| Formula | Symmetry | Functional | Result |
|---|---|---|---|
| Hg₃RbF₉ | P6/mmm | r²SCAN | states at Fermi level with spin-orbit coupling 0.31 per eV per atom |
| Cr₃P | Pm3̄n | r²SCAN | electrons per atom (filled shells, Cr 3d) 5.3; band centre from the Fermi level (filled shells, Cr 3d) -2.80 eV; electrons per atom (filled shells, P 3p) 3.6; band centre from the Fermi level (filled shells, P 3p) -6.16 eV |